{"formula": "V4MoCr3", "sg": "Pmmm", "xc": "r²SCAN", "ħω_p [eV]": 5.44, "square root of the mean-square Fermi velocity [×10⁵ m/s]": 3.84, "λ × ρ_0 [×10⁻¹⁶ Ω m²]": 7.30, "smallest principal plasma frequency [eV]": 4.29, "maximum plasma energy ħω_p [eV]": 6.46, "best-axis ρλ [×10⁻¹⁶ Ω m²]": 5.15}
{"formula": "monoclinic calcium carbide-III", "xc": "r2SCAN shifted to the HSE06 gap", "long-wavelength limit of the optical refractive index n_∞": 1.93, "optical dielectric constant": 3.72, "index of refraction n for 589 nm light": 1.98, "birefringence in the long-wavelength limit": 0.188, "Δn(589 nm)": 0.214, "Abbe value": 25, "experiment": "CaC2 (I4/mmm): refractive index 1.75, size of the birefringence 0.05 (at 589 nm)"}